formula, functional, remark, "adatom adsorption energy at the lower step edge, referenced to the isolated atom (negative if bound) [eV]"
"single Cu adatom at a close-packed step on Cu(100) with 50% Mg in the edge row, at every other site", r2SCAN+rVV10, "this method missed its lab check on metal adatoms; the adatom is metastable, as it's lower once it enters or rearranges the surface; the added element's arrangement is assumed", -3.993
"a single Rh adatom at an A step (with a square microfacet), with Co in every second site of its edge, of Rh(111)", RPBE, the same calculation in r2SCAN+rVV10 missed its lab check on metal adatoms; the added element's arrangement is assumed, -4.733
"a single Ir adatom at a B step (with a triangular microfacet), with Ag in every second site of its edge, of Ir(111)", DFT (PBEsol), "the same calculation in r2SCAN+rVV10 missed its lab check on metal adatoms; the adatom is metastable, as it's lower once it enters or rearranges the surface; the added element's arrangement is assumed", -7.201
"a single Mo adatom at a close-packed step, with Co in every second site of its edge, of Mo(110)", RPBE, the same calculation in r2SCAN+rVV10 missed its lab check on metal adatoms; the added element's arrangement is assumed, -5.105